Computed values

Task: estimate the r²SCAN (VASP) result for O2 on the (110) face of molybdenum with 3/8 of a monolayer of O adatoms at sites away from the pair.
Answer: dissociation barrier of O2 0.00 eV, E_ads(O2, dissociative) -7.24 eV and work function of the surface before the arrival of O2 5.08 eV

Task: estimate the BEEF-vdW (VASP, free layers: 2, k points: 12, layers: 4) result for O2 on a single molybdenum adlayer on the (110) face of tungsten with 3/4 of a monolayer of chemisorbed oxygen.
Answer: dissociation barrier of O2 0.00 eV, E_ads(O2, dissociative) -6.19 eV and work function of the surface before the arrival of O2 6.32 eV